## amorphous HfO2 with 6.7 OH per nm², reaction O-H* + Hf(NMe2)4 → O-Hf(NMe2)3* + HNMe2 (Hf(NMe2)4 = tetrakis(dimethylamido)hafnium) at a full inhibitor layer of (diethylamino)trimethylsilane (bound by SiMe3(NEt2) + H* → SiC3H9* + C4H11N; 2.5 per nm²), 1.19 nm² cell, gas at 10 Pa
transition-state theory on r2SCAN+rVV10 results
remark: not checked against measurements; one patch of a glass that a learned potential made; the top may be a constrained point on the way into the layer; with estimated vibrations
Arrhenius activation energy of the reaction from the adsorbed state at 250 °C: 1.55 eV
log10 of the prefactor of the reaction from the adsorbed state in s⁻¹ at 250 °C: 9.9
log10 of the forward rate constant from the adsorbed state (s⁻¹) at 250 °C: -5.1
log10 γ (γ = reaction probability per collision) at 250 °C: -16.8

## perovskite CaZrO3, (001) film at -2% biaxial strain, space group P21/m, pseudocubic axes a ≤ b
DFT (LDA) results
remark: not checked against measurements
length of lattice vector a: 3.875 Å
lattice parameter b: 3.875 Å
c: 4.016 Å
volume per formula unit: 60.28 Å^3
mean angle subtended at a shared anion by adjacent octahedral cations: 143.1 deg
largest cell-angle deviation Δθ_max from 90°: 2.1 deg

## the gas-phase dissociative ionization e⁻ + GaMeBr2 → GaBr2 + CH3⁺ + 2 e⁻
CCSD(T)//ωB97X-D3(BJ) results
remark: not checked against measurements
thermochemical reaction threshold ΔE(0 K): 12.96 eV

## rhombohedral YOF (R-3m), interstitial Si
DD-RSH-CAM results
remark: a lower state may be missing; the host's gap may be too wide; this method missed its lab check
(+2/-2) transition level above the valence band: 6.21 eV
(+2/-2) transition level below the conduction band: 2.31 eV